DFT results

hybrid DFT (HSE06) run on TiTaB3 (space group Cmcm) finished: density of states within about 0.2 eV of the Fermi level = 0.128 states/eV per atom
optPBE-vdW run on TiPd2In (space group P63/mmc), (10-10) facet, 3.8 Å thick finished: density of states within about 0.2 eV of the Fermi level = 1.412 states/eV per atom
DFT (r2SCAN) run on Ti2TaRu3 (space group Cmmm), (010) facet, 19.5 Å thick finished: density of states within about 0.2 eV of the Fermi level = 0.519 states/eV per atom
DFT (LDA) run on TaPd (space group P4/nmm) finished: density of states within about 0.2 eV of the Fermi level = 0.588 states/eV per atom, mean Fermi velocity = 4.653 10⁵ m/s
hybrid DFT (HSE06) run on RuCoNi2 (space group R-3m), (10-10) facet, 6.6 Å thick finished: density of states within about 0.2 eV of the Fermi level = 0.368 states/eV per atom, spin polarisation near the Fermi level = -27.04 %, largest spin moment on one atom = 2.306 μB
BEEF-vdW run on LaAuGaAl2, film, in (100) orientation,, film thickness ca. 9 Å, Miller indices {100} in the underlying tetragonal lattice, In substitution at the outermost Al positions finished: density of states within about 0.2 eV of the Fermi level = 0.609 states/eV per atom
DFT (PBEsol) run on Mo3MnAl2C2 (space group P3m1), (11-20) facet, 4.4 Å thick finished: density of states within about 0.2 eV of the Fermi level = 0.801 states/eV per atom, spin polarisation near the Fermi level = -13.44 %, largest spin moment on one atom = 2.384 μB
HISS+SOC run on MgIrZn, film, in (110) orientation,, slab thickness of about 9 Å finished: density of states within about 0.2 eV of the Fermi level = 0.430 states/eV per atom